- Li2CaSiO4 (I-42m), (100) surface, 12.6 Å film: HSE06@PBE (remark: doubtful: the cell may not be fully relaxed) computed bandgap energy 5.55 eV
- SiGe (P3m1), (11-20) surface, 7.9 Å film, hydrogen-capped: HSE06@PBE computed bandgap energy 1.82 eV [experiment: Si0.5Ge0.5 (alloy, amorphous): optical gap = 1.45 eV (film, hydrogenated a-Si,Ge:H, about 50 at.% Ge, glow discharge, Tauc plot)]
- HfTiGe2Si2 (C2), (100) surface, 4.3 Å film: GGA-PBEsol computed bandgap energy 0.00 eV
- copper, (111)-oriented film, about 10 Å thick, with Ni for the outermost Cu: r2SCAN meta-GGA computed bandgap energy 0.00 eV